Calculated properties

Calculations on monoclinic ZrHf2S6 [C2/m] (-1.5% biaxial strain in the (001) plane) with PBE+D3(BJ) yield a lowest optical phonon at the zone centre (negative if imaginary) of 55.36 cm⁻¹.

With DFT (PBE), we obtain for tetragonal Al2Ga3As3Sb2 [I-4m2] a volume of 26.2 Å³ per atom.